Calculated properties

3C-gallium phosphide, platinum substitutional on gallium, charge +1, spin 1, about Cs symmetry, nucleus: P with 4 Ga at 2.36 Å, 5.95 Å from the atom with the most spin, mean of 2 alike
functional: HSE06
remark: the ground state is unsure
spin density integrated over the atom's Voronoi cell: 0.027 electrons
spin-up minus spin-down s occupation in the atom's PAW sphere: 0.002 electrons
net p-electron spin within the atom's projector augmented-wave sphere: 0.015 electrons

hydroxylated (0001) surface of hexagonal La2O3 with 10.0 OH groups per nm², Zr atom (in C6H18N3Zr; bonded to 3 N, and to 3 O of the surface) of the adsorbed product of the step O-H* + Zr(NMe2)4 → O-Zr(NMe2)3* + HNMe2, adsorbate coverage of 0.83 per nm²
functional: PBEsol ΔSCF on r2SCAN+rVV10 geometries
remark: its lab check passed, but had no case like this; one of several forms of this termination; the surface is metastable, as it has a lower form; its calibration, in a metal, may not carry over; the product may have lower forms; a little less sure, as it converged slowly; less sure for a transition metal in a compound
Zr 3d5/2 BE (vs. E_vac of the adsorbate-free surface, one-point calibration to experiment): 183.60 eV

uncovered (111) face of In2O3 in its bixbyite form, C atom (bonded to 3 H and C; one of 2 alike) of intact adsorbed acetylacetone (enol), adsorbate coverage of 0.56 per nm²
functional: r2SCAN on r2SCAN+rVV10 geometries
remark: at best metastable, as a reacted form is lower
atoms-in-molecules (AIM) charge on C in the ground state: 0.00 e
C Bader charge (core-hole state, incl. hole charge): -1.10 e
Bader electrons gained by the adsorbate upon core-hole creation (overestimates the charge transfer): 0.20
initial-state ΔBE(C 1s) range across like atoms (max − min): 0.26 eV

diamond-cubic germanium [Fd-3m], tellurium at a substitutional site, charge state +1, 1 unpaired electron
functional: PBEsol
remark: from a small supercell, whose images affect the defect strongly
shortest Te–Ge distance around Te (×3): 2.72 Å
Te–Ge distance (4th nearest Ge atom): 2.72 Å

reaction Rh(MeCp)(chd)* → Rh(cyclo[C(CH2)CHCHCHCH])(chd)* + H* on Rh(111) precovered with 7.6 O per nm², 1.57 nm² cell, chd: 1,3-cyclohexadiene
functional: harmonic transition-state theory on RPBE//rev-vdW-DF2
remark: the layer has a lower arrangement that the search missed; the barrier may be too high, as the path starts above the reactants' lowest state; the layer rearranges into a higher form than its reference, and a lower one may exist; the search may have missed a lower arrangement of the layer; any barrier to entering the layer is left out; may be too fast, as any rise to the separated fragments isn't counted
log10 γ (reaction probability per gas-phase collision with the surface, no blocking by the layer, 300 °C): -22.3

alpha-tin monoxide [P4/nmm], fluorine substitutional on oxygen neighboring the hydrogen interstitial, charge 0, C2 but nearly C2v symmetry, local vibrational mode: the 2nd highest of 3
functional: HSE06 at r2SCAN's lattice
wave number within the harmonic approximation: 775 cm-1

β2 phase of the otherwise clean GaAs(001)-(2×4) surface, reaction H2(g) + CH3* → H* + CH4(g) (exchange with a surface group; the molecule's H atom bonds to the surface group's C atom, and the rest of the molecule stays on the surface) at a surface Ga atom at the trench's edge, neighbouring As atom carrying H, lateral cell area 2.55 nm²
functional: r2SCAN+rVV10
TS bond length of the H–H bond that is cleaved: 1.02 Å
lower bound on ν‡ (imaginary mode, absolute value): 1210 cm-1

bare m-ZrO2(-111), etch step SF4(g) → F (on 1 Zr) + SF3 (on 1 O and 2 Zr) (SF4 breaking its S-F bond), cell area 1.33 nm²
functional: r2SCAN+rVV10
remark: charges from the smooth valence density
q_Bader summed over the atoms from the gas (adsorbed product state): -0.23 e

indium gallium zinc oxide (ZnInGaO4) [R3m], gadolinium substitutional on zinc, ordered structure, charge state +1, phonon-carrier scattering neglected, directionally averaged
functional: PBEsol (partly with r2SCAN force constants) + T-matrix and Boltzmann transport
remark: the same calculation in r2SCAN missed its lab check on dopants that give free carriers; the defect's scattering is probably a little low; the real, disordered material conducts heat much less well
phonon thermal conductivity at 300 K and a defect density of 1 × 10¹⁷ cm⁻³: 22.7 W/(m K)
lattice thermal conductivity κ_L (300 K, 1e18 defects/cm³): 22.5 W/(m K)
lattice thermal conductivity at 300 K for a defect concentration of 1 × 10¹⁹ cm⁻³: 21.0 W/(m K)
lattice thermal conductivity (LTC) with 1 × 10^20 defects/cm^3 at T = 300 K: 15.6 W/(m K)
k_L (300 K, defect conc. 1e21 cm⁻³): 7.99 W/(m K)

zinc-blende indium phosphide, arsenic substitutional on phosphorus neighboring a missing phosphorus atom, at the energy minimum of the migration path
functional: PBEsol
remark: a rival form or path lies close; the same calculation in r2SCAN missed its lab check
lowest of the three principal elastic dipole components, charge -1, Fermi level pinned to the VBM (positive = lattice dilation): -12.7 eV
second-largest principal value of the elastic dipole tensor P_ij at q = -1 with the Fermi level at the valence band edge (positive sign for expansion): -12.7 eV
largest principal elastic dipole component, q = -1, Fermi level referenced to and set at the VBM (positive sign for lattice dilation): -2.7 eV

gaseous Pt(CO)4, name: tetracarbonylplatinum
functional: binary-encounter-Bethe (BEB) theory on G0W0 levels//ωB97X-D3(BJ)
remark: not checked against measurements
total EI cross section (70 eV): 17.9 Å²
total EI cross section (100 eV): 18.1 Å²
total EI cross section (200 eV): 15.3 Å²
total EI cross section (500 eV): 9.44 Å²
total EI cross section (1000 eV): 5.85 Å²

the first transition state in the aqueous cleavage of the Zn-O bond of Zn(OH)(H2O)2-OZn(OH)(H2O)2 (a cluster model of an oxide of In, Ga, Zn or Sn, such as IGZO or ITO) by HF, 3 further explicit waters, etchant at 1 mol/L, a path on which the metal first binds the new group; at this point: Zn-F forms
functional: B3LYP-D4/C-PCM
modulus of the imaginary frequency ω_i: 89 cm-1

the reaction Hf(N(CH3)2)2CpN* + H* → Hf(N(CH3)2)CpN* + HN(CH3)2* on Hf/N-terminated HfN(100)
functional: harmonic transition-state theory on optB88-vdW//rev-vdW-DF2
remark: the same calculation in rev-vdW-DF2 missed its lab check on barriers; a much lower path may exist
log10 of the forward rate coefficient in s⁻¹ per surface site at 200 °C, for unit coverages of the reactants: -9.7
log10 of the forward rate coefficient in s⁻¹ per surface site at 300 °C, for unit coverages of the reactants: -5.6
log10 of the forward rate coefficient in s⁻¹ per surface site at 400 °C, for unit coverages of the reactants: -2.8
log₁₀(k_−1/s⁻¹), reverse step, per site with θ = 1 for each reacting adsorbate, T = 300 °C: -2.1

Ti interstitial in a-SiO2, q = +3, E_F = E_g/2 above the VBM, average of the lowest-energy sites of all cells
functional: DD-PBE0 on r2SCAN geometries
remark: not checked against measurements; a learned potential made the glass
solution energy relative to a free titanium atom: -2.32 eV

4H-SiC(0001) slab whose top Si atoms each carry one OH, ordered monolayer of the aminosilane C15H36N2Si (O-H* + R-SiMe2(NMe2) → O-SiMe2R* + HNMe2, R = 11-aminoundecyl), surface density 3.05 molecules per nm², 1 in each cell
functional: rev-vdW-DF2
remark: this kind of calculation missed its lab check; on the hexagonally stacked one of this polytype's two terraces; such changes were mostly too negative; the uncoated slab has two close forms, which differ in work function
ΔΦ (vacuum level shift, no band bending): -0.60 eV

Hf0.25Zr0.75O2 (polar orthorhombic Pca2₁) doped with Sr on 3.12% of the cation sublattice and charge-balanced by vacancies on 1.56% of O sites, 0 GPa, one Zr24Hf7SrO63 quasirandom supercell, lowest of the unconstrained ferroelectric switching paths found, 32 formula units
functional: LDA
remark: not checked against measurements
activation barrier for ferroelectric switching: 29.4 meV per formula unit